DFT results

Calculations on ordered Se-for-Ru substitution (1 per 16 Ru sites) in ruthenium [P6_3/mmc] (neutral Ru15Se cell of symmetry Pm, in tension along [0001], other stresses relaxed) with RPBE (remark: the cell distorts with no load, and only one orientation of that was followed) yield a true tensile stress (at 1% tensile strain) of 3.66 GPa, a true tensile stress (at 2.5% tensile strain) of 9.00 GPa, a true tensile stress (at 5% tensile strain) of 16.9 GPa, a true tensile stress (at 7.5% tensile strain) of 22.9 GPa, a true tensile stress (at 8.8% tensile strain) of 24.8 GPa and a true tensile stress (at 10% tensile strain) of 25.9 GPa.
Calculations on an O atom (bonded to 2 In and 1 Ga; 3.98 Å from the defect) at interstitial H (charge +1; as a hydroxyl; nearest metals Zn at 2.3 Å, Ga at 2.4 Å, In at 2.6 Å, Ga at 3.0 Å and In at 3.0 Å) in amorphous In-Ga-Zn oxide (In:Ga:Zn = 3:2:1) with LAK on r2SCAN geometries (remark: such values missed their lab check; a learned potential made the glass) yield a quadrupole coupling C_Q of ¹⁷O of 5.12 MHz.
With r²SCAN, we obtain for Y on La's site next to Zr on La's site in hexagonal La2O3 [P-3m1] (charge +1, on the O site with 4 La at 2.37 to 2.45 Å) a Bader charge of O (one atom 1.3 Å from the defect's centre) of -1.37 e, a Bader charge of O (mean over 2 atoms 2.2 Å from the defect's centre) of -1.38 e, a Bader charge of O (mean over 2 atoms 2.6 Å from the defect's centre) of -1.43 e, a Bader charge of O (one atom 2.9 Å from the defect's centre) of -1.36 e, a Bader charge of La (one atom 3.1 Å from the defect's centre) of 2.09 e and a Bader charge of O (one atom 3.1 Å from the defect's centre) of -1.42 e.
With r²SCAN, we obtain for Re diffusion along the Σ11 (113)[1-10] symmetric tilt grain boundary in fcc Ir (remark: this method missed its lab check) a migration barrier of the pair of substitutional Re and a vacancy on Ir sites (along [1-10]) of 1.62 eV and a migration barrier of the pair of substitutional Re and a vacancy on Ir sites (along [33-2]) of 3.16 eV.